When Zr4PS5 [C2/m] is calculated with r²SCAN, the formation energy is -1.76 eV per atom.